{"compound": "IrPd3", "space_group": "I4/mmm", "method": "SOGGA", "density of states N(E) averaged over approximately EF ± 0.2 eV [states/eV per atom]": 1.611, "avg. Fermi velocity vF [10⁵ m/s]": 2.746, "orientationally averaged unscreened plasma frequency [eV]": 5.549, "Drude plasma frequency for light polarized in the basal plane [eV]": 6.157, "intraband plasma frequency ωp (E ∥ c) [eV]": 4.069, "ρ0λ averaged over transport directions [10⁻¹⁶ Ω m²]": 6.118}
{"compound": "AgBS2", "space_group": "I-42d", "method": "DFT (LDA)", "volume per atom [Å³/atom]": 15}
{"compound": "Ba2Sr2P2O", "space_group": "I4/mmm", "method": "DFT-PBEsol", "hole effective mass (harmonic mean over directions) [m_0]": 0.262, "Voigt–Reuss–Hill shear modulus [GPa]": 30.64, "E_VRH [GPa]": 76.55, "C11 [GPa]": 109.6, "C12 [GPa]": 23.89}
{"compound": "Ti2NbPd", "space_group": "Cmmm", "method": "WC", "computed VBM–CBM gap [eV]": 0.0}
{"compound": "LiSr4B3N6", "space_group": "Im-3m", "system": "on the lattice of LiCa4B3N6", "method": "DFT (LDA)", "computed smallest valence-to-conduction band gap at the same k-point [eV]": 3.053}
{"compound": "MgHg4STe4", "space_group": "Imm2", "method": "DFT (LDA)", "volume per atom [Å³/atom]": 31}
{"compound": "NbMoGe2Si2", "space_group": "Amm2", "method": "HSE03", "density of states N(E) averaged over approximately EF ± 0.2 eV [states/eV per atom]": 0.255}
{"compound": "Ca3CuAl3Sn2", "space_group": "P-62m", "method": "DFT (r2SCAN)", "density of states N(E) averaged over approximately EF ± 0.2 eV [states/eV per atom]": 0.248}
{"compound": "Cs2KCo3Se6", "space_group": "C2/m", "system": "+1.2% biaxial strain in the (100) plane", "method": "B1WC", "computed VBM–CBM gap [eV]": 1.5}
{"compound": "Heusler NbCo2Al", "system": "+1.6% biaxial strain in the (001) plane", "method": "DFT-PBEsol", "minimum optical phonon frequency ω_min at the Γ point (imaginary modes negative) [cm⁻¹]": 200.8}
{"compound": "CaHfIr", "space_group": "P4/nmm", "method": "DFT-PBEsol", "basal-plane resistivity scaling figure of merit (ρ0λ) [10⁻¹⁶ Ω m²]": 12.70, "c-axis resistivity scaling figure of merit (ρ0λ) [10⁻¹⁶ Ω m²]": 38.93, "ν_VRH": 0.380, "longitudinal wave velocity of the polycrystalline aggregate [km s⁻¹]": 3.257, "aggregate shear-wave velocity VS [km s⁻¹]": 1.432, "θD^el [K]": 167.3}
{"compound": "Zn2ZrO4", "space_group": "Imma", "method": "BLYP", "E_form [eV per atom]": -2.4}
{"compound": "K2CdThTe4", "space_group": "P2/m", "method": "DFT (r2SCAN)", "E_form [eV per atom]": -1.2}
{"compound": "ZnMnSn", "space_group": "P4/nmm", "method": "TM", "remark": "not the ground state", "net magnetic moment μ [μB per atom]": 1.0}
{"compound": "Nb5Mo3C4", "space_group": "Cm", "method": "r²SCAN+D3(BJ)-ATM", "E_form [eV per atom]": -0.5}
{"compound": "HfIrAuSn", "space_group": "I-4m2", "system": "on the lattice of HfIrRhSn", "method": "DFT (r2SCAN)", "mean nearest-neighbour (NN) spacing [Å]": 2.828, "average Au-site bond length (12 nearest neighbors) [Å]": 2.882}